Calculated properties

crystal, symmetry, system, theory, result
orthorhombic CdHg3Se5Zn, "Imm2, orthorhombic", "(010) surface plane, 8.5 Å thick", PBEsol, conduction band minimum below the vacuum level 4.60 eV
hexagonal AlTi3, "P6_3/mmc, hexagonal", "Zn(Ti) defect, 1 of 18 replaced", PBEsol, energy of substitution 0.29 eV